Calculated properties

Y2CdF8 in C2/m / DFT-r2SCAN / formation energy from the elements -3.9 eV per atom